DFT results

Ca2InGe (Fmmm)
functional: MS2
remark: doubtful: it includes the strain energy of another functional's geometry
formation enthalpy: -0.5 eV/atom

ZrGeO₄ (P4̄m2)
functional: DFT (PBE)
remark: doubtful: it includes the strain energy of another functional's geometry
formation enthalpy: -2.3 eV/atom

layered hexagonal AlN (P6₃/mmc)
functional: PET-OMat-S (machine-learned potential)
formation enthalpy: -1.4 eV/atom
measured: AlN (P63mc): formation enthalpy -318 kJ/mol (298.15 K)

PbBi2ZrO6 (Pmm2)
functional: SevenNet-0 (machine-learned potential)
formation enthalpy: -1.7 eV/atom

Ca₂ScNbO₆ (P4/mmm)
functional: DFT (PBE)
formation enthalpy: -3.0 eV/atom

zinc-blende AlP (F4̄3m)
functional: DFT-LDA
formation enthalpy: -0.6 eV/atom
measured: formation enthalpy -164.4 kJ/mol (zincblende, 298.15 K)

HfSn2SiO8 (Pm)
functional: r2SCAN meta-GGA
formation enthalpy: -2.5 eV/atom

Al₂B₄N₅P (Cm)
functional: r2SCAN meta-GGA
remark: doubtful: it includes the strain energy of another functional's geometry
formation enthalpy: -0.8 eV/atom

Ti₂NbN₃ (C2/m), ordered C2/m structure with 50% unlike-atom pairs
functional: SevenNet-0 (machine-learned potential)
formation enthalpy: -1.5 eV/atom

CsZn₂Al₂ (I4/mmm)
functional: PET-OMat-S (machine-learned potential)
formation enthalpy: 0.2 eV/atom

InBaH₃ (Pm3̄m)
functional: SevenNet-0 (machine-learned potential)
formation enthalpy: -0.1 eV/atom

SnPbS₂ (R3̄m)
functional: MACE-MPA-0 (machine-learned potential)
formation enthalpy: -0.5 eV/atom

W₃NbSi₈ (C2/m)
functional: LAK
remark: doubtful: it includes the strain energy of another functional's geometry
formation enthalpy: -0.2 eV/atom

Hg₃Se₂Te (P6₃mc)
functional: PET-OMAD-S+D3(BJ) (machine-learned potential)
formation enthalpy: -0.1 eV/atom

WMo3O12 (Pm)
functional: DFT-LDA
remark: doubtful: it includes the strain energy of another functional's geometry
formation enthalpy: -2.2 eV/atom

YAl₄N₅ (R3̄m)
functional: PET-MAD-S 1.6 (machine-learned potential)
formation enthalpy: -1.4 eV/atom